Calculated properties

Task: estimate the r2SCAN meta-GGA result for monoclinic Cu₂ZnGeSeSTe₂ (space group Cm) (constrained to the Cu₂ZnSiSeSTe₂ lattice) (remark: without LO-TO splitting).
Answer: top zone-centre optical mode 316 cm⁻¹